First-principles data

Within DFT-r2SCAN, the oxygen vacancy with added hydrogen near the interface between HfO2 and (001) silicon (0.3 Å into the amorphous HfO2 from interface 1, the upper (001) face of Si against HfO2) (remark: one site in one model; one charge is only metastable; the passivant doesn't stay bonded at the defect; the defect moves or rebonds away from this site; includes a wider rearrangement of the stack; the same calculation in HSE06 missed its lab check) is found to have a transition level above valence band of Si (+3/+2) of 1.00 eV.
an O vacancy near the interface of SiO2 on Si(001) under 1.5% biaxial tension (interface 1, depth 2.7 Å into a-SiO2, 2 silicon neighbors) was studied in DFT-r2SCAN (remark: one site in one model; one charge is only metastable; not converged with the cell's size; the same calculation in HSE06 missed its lab check), where its transition level above valence band of Si (+2/+1) equals -0.72 eV and its transition level above valence band of Si (+2/0) equals -1.78 eV.
Within TASK, a Si dangling bond back-bonded to two Si atoms and one O atom near the interface of a Si(001)/SiO2/La-doped HfO2 stack (bottom interface Si(001)/SiO2, no. 4, 0.4 Å on the Si side) (remark: one site in one model; the same calculation in HSE06 failed its lab check) is found to have a transition level above valence band of Si (0/-1) of 0.81 eV.
Within TASK, interstitial O in the Si4O5N2/Si(001) interface region (5.0 Å into the amorphous Si4O5N2 from interface 2, bonded to 1 N + 1 Si at charge 0, bonded to 2 Si at charge -2) (remark: one site in one model; a metastable level in HSE06; not converged with the cell's size; its depth differs with its charge; the same calculation in HSE06 missed its lab check) is found to have a transition level above valence band of Si (0/-1) of 0.13 eV and a transition level above valence band of Si (-1/-2) of 0.12 eV.
an N dangling bond (backed by two Si) near the interface of Si3N4 on Si(001) (4.1 Å into the amorphous Si3N4 from interface 2) was studied in HISS (remark: one site in one model; one charge is only metastable; the glass itself may hold the carrier; the same calculation in HSE06 missed its lab check), where its transition level above valence band of Si (+1/0) equals -0.64 eV and its transition level above valence band of Si (0/-1) equals -0.12 eV.